At the optB88-vdW//rev-vdW-DF2 level, the reaction Rh(C2H4)2Cp(g) + 5/4 (CH3)3CNH2(g) → Rh(s) + 51/8 C2H4(g) + 5/4 HCN(g) (remark: this method missed its lab check, putting depositions too far uphill) shows an E<sub>elec</sub>(products) − E<sub>elec</sub>(reactants) of 5.02 eV, a ΔG at 200 °C with each gas at 1 bar of 0.34 eV, a ΔG at 300 °C with each gas at 1 bar of -0.53 eV and a ΔG at 400 °C with each gas at 1 bar of -1.39 eV.
According to RPBE//rev-vdW-DF2, the reaction Ru(EtCp)2(g) + 28 H2O(g) → Ru(s) + 14 CO2(g) + 37 H2(g) (remark: this method missed its lab check, putting depositions too far uphill) has an E<sub>elec</sub>(products) − E<sub>elec</sub>(reactants) of 12.27 eV, a ΔG at 200 °C with each gas at 1 bar of -5.51 eV, a ΔG at 300 °C with each gas at 1 bar of -7.85 eV and a ΔG at 400 °C with each gas at 1 bar of -10.30 eV.
At the optB88-vdW//rev-vdW-DF2 level, the reaction Ir(acac)3(g) + 3/2 SiH(CH3)3(g) → Ir(s) + 3/2 SiH3OC(CH3)(CHC(CH3)(O))(g) + 3/2 Hacac(g) + 9/4 C2H4(g) (Hacac: acetylacetone (enol), acac: acetylacetonate) (remark: this method missed its lab check, putting depositions too far uphill) shows an E<sub>elec</sub>(products) − E<sub>elec</sub>(reactants) of 2.85 eV, a ΔG at 200 °C with each gas at 1 bar of 0.31 eV, a ΔG at 300 °C with each gas at 1 bar of -0.14 eV and a ΔG at 400 °C with each gas at 1 bar of -0.59 eV.
At the RPBE//rev-vdW-DF2 level, the reaction MoO2F2(g) + 2 H2(g) + 2/3 NH3(g) → Mo(s) + 1/3 N2(g) + 2 H2O(g) + 2 HF(g) (remark: this method missed its lab check, putting depositions too far uphill) shows an E<sub>elec</sub>(products) − E<sub>elec</sub>(reactants) of 1.26 eV, a ΔG at 200 °C with each gas at 1 bar of 1.02 eV, a ΔG at 300 °C with each gas at 1 bar of 0.91 eV and a ΔG at 400 °C with each gas at 1 bar of 0.81 eV.